DFT results

monoclinic Cd₃HgS₂Se₂ in Cm, #8 by HSE06@PBE -> computed band gap 1.16 eV